With rev-vdW-DF2, we obtain for the band of the antisymmetric N-C stretch of CH2 bonded to C and N (mixed with the skeletal bend at CH2 bonded to two C; one mode per cell) at the reacting site after the step O-H* + SiMe3(NC4H8) → O-SiMe2(NC4H8)* + CH4 on hydroxylated (101) face of α-cristobalite SiO₂ with 4.9 OH nm⁻² present as single silanols (cell covering 1.6 square nanometres) (remark: the product may have lower forms) an average length of the stretching bonds of 1.486 Å.